Simulation summary

DFT (LDA) gives triclinic ordered BaSe0.25S1.75 (#1) a bulk modulus of 44 GPa.
PET-OMAD-S (machine-learned potential) predicts that monoclinic SnC3Si8 (#8) has a bulk modulus of 124 GPa.
DFT (PBEsol) predicts that hexagonal Hf3CN2 (#182) has a bulk modulus of 271 GPa.
PET-OMat-S+D3(BJ) (machine-learned potential) predicts that trigonal Al2InGa9N12 (#157) has a bulk modulus of 175 GPa.
DFT (PBEsol) predicts that GaAlB2N4 (Cm) has a bulk modulus of 260 GPa.
DFT (PBE) predicts that orthorhombic Mo2WO9 (#65) has a bulk modulus of 166 GPa.
PBE+D3(BJ) gives hexagonal TiMoS2Te2 (#187) a bulk modulus of 54 GPa.
MACE-MPA-0+D3(BJ) (machine-learned potential) predicts that monoclinic In2GaSe2S (#8) has a bulk modulus of 30 GPa.
SevenNet-0 (machine-learned potential) gives orthorhombic Ti4FeCo5Ga2 (#38) a bulk modulus of 171 GPa.
PET-MAD-S 1.6+D3(BJ) (machine-learned potential) predicts that orthorhombic LiBiI4 (#74) has a bulk modulus of 14 GPa.
DFT (PBEsol) predicts that TaW6 (C2/m) has a bulk modulus of 307 GPa.
MS2 predicts that cubic ordered Sc0.25In0.75N (#221) has a bulk modulus of 185 GPa.